Computed values

Crystal	Symmetry	Theory	Calculated band gap [eV]
Ba2HgO4Pd	#123	DFT-r2SCAN	0.0